Simulation summary

DFT (r2SCAN) gives LaScTeO₆ (P3̄1c) a net magnetic moment of 0.0 μB per atom.
DFT (r2SCAN) predicts that freieslebenite AgPbSbS₃ has a bulk modulus of 32 GPa.
HSE06, intrinsic part, bands filled at 300 K predicts that Sc4SbTe3 (I4/mmm) has a spin Hall conductivity in HSE06 of -34 ħ/e S/cm and a spin Hall conductivity in HSE06 with the spin along its own flow of 19 ħ/e S/cm.
r²SCAN+U gives Mg₃WO₆ (R3̄) an electronic permittivity of 3.75, a lowest optical vibration of 101 cm⁻¹ and a highest vibration at Γ, with the longitudinal shift of 862 cm⁻¹.
DFT (r2SCAN) gives V2Sb24O41 (P222) a net magnetic moment of 0.0 μB per atom.
TASK gives Cd₃PCl₃ (Pm) a calculated excess of the least direct gap over the band gap in TASK of 0.00 eV.
r²SCAN+rVV10, harmonic predicts that Sn₂As₂Te₅ (P3̄m1) has a lowest optical phonon at Γ (negative if imaginary) by r2SCAN of -53 cm⁻¹, a highest phonon at Γ without the LO shift by r2SCAN of 177 cm⁻¹, a lowest phonon among the waves that double the cell (negative if imaginary) by r2SCAN of -3 cm⁻¹, a most imaginary phonon (negative, or 0 if there is none) by r2SCAN of -53 cm⁻¹ and a top of the phonon spectrum by r2SCAN of 179 cm⁻¹.
PBEsol, with HSE06's band energies gives MgP₄ (P2₁/c) an acoustic phonons' share of the electrons' resistance, to the nearest 5% of 10 %, a momentum relaxation time of electrons of 35 fs, an electron mobility from full matrix elements, along the best axis of 200 cm²/(V s), a size of the Seebeck coefficient with 10¹⁸ electrons per cm³, by that model of 420 μV/K, an electrons' density-of-states mass on HSE06's bands of 0.81 mₑ and an acoustic phonons' share of the holes' resistance, to the nearest 5% of 0.00 %.
derived from AMSET without the carriers' screening of phonons (r²SCAN's bands fitted to HSE06's, with spin-orbit coupling), and from the phonons' Boltzmann equation (r²SCAN+rVV10) gives Hg₂ZnTe₂S (Cmc2₁) a peak figure of merit with electrons at 600 K for the lattice scaled from 300 K of 0.604.
DFT (r2SCAN) predicts that HfTiCN (R3m) has a shear modulus of 195 GPa and a Young's modulus of 470 GPa.
derived from AMSET without the carriers' screening of phonons (r²SCAN's bands fitted to HSE06's, with spin-orbit coupling), and from the phonons' Boltzmann equation (r²SCAN+rVV10) gives SbS2 (C2/m) a peak figure of merit with holes at 600 K for the lattice scaled from 300 K of 0.5.
DFT (r2SCAN) gives Rb₂Sc₂In₂O₇ (P3̄1m) a bulk modulus of 103 GPa.
DFT (r2SCAN) gives DyPdZn (P-62m) a spread of the superconducting gap over the Fermi surface in r2SCAN of 26 %, a coherence length without defects in r2SCAN of 130 nm, a London penetration depth without defects in r2SCAN of 66 nm, a product of λ and the phonons' mean square energy in r2SCAN of 88 meV² and a logarithmic mean energy of the phonons that couple in r2SCAN of 9.3 meV.
r²SCAN+rVV10 predicts that ordered InSb₀.₇₅P₀.₂₅ (Pmm2) has a bulk modulus of 50 GPa.
r²SCAN+rVV10 predicts that Ta3B2 (P4/mbm) has a volume of 12 Å³ per atom.
r²SCAN+rVV10 predicts that Hf₆ON (R3̄) has a shear modulus of 91 GPa and a Young's modulus of 230 GPa.